DFT results

AsBrSr2 (R-3m), +1.2% biaxial strain in the (0001) plane by mBEEF -> volume per atom 35 Å3/atom
Ge3Si7 (Imm2), +1% uniaxial strain along [010] by SevenNet-l3i5 (machine-learned potential) -> volume per atom 21 Å3/atom